Computed values

## V_O–F complex near the HfO2/GaN(0001) interface, 0.8 Å inside the a-HfO2 layer, measured from interface 1 with the Ga-face (0001) of GaN
hybrid DFT (HSE06) results
remark: one site in one model; includes a wider rearrangement of the stack; a lower structure may be missing; not checked against measurements
E_bind(F) referenced to F interstitial 4.2 Å deep in a-HfO2, EF = EV of GaN, positive for binding: 2.73 eV
Eb (>0 bound) vs. interstitial F at 4.2 Å in a-HfO2, EF at mid-gap of GaN: 2.73 eV